r2SCAN+rVV10 run on adsorbate-free CoSi2(111) cut to expose an intact Si-Co-Si sandwich layer, surface Si atom (bonded to 3 Co, and to N of the adsorbate; 0.1 Å above the adsorbate-free surface's top heavy atom) beside intact adsorbed SiH3(NMe2), adsorption density 0.91 nm⁻² (remark: at best metastable, as a reacted form is lower) finished: minimum bond distance r_min(Si–Co) = 2.29 Å, Si-Co bond length (max) = 2.30 Å, Si–N bond length to the adsorbate = 2.01 Å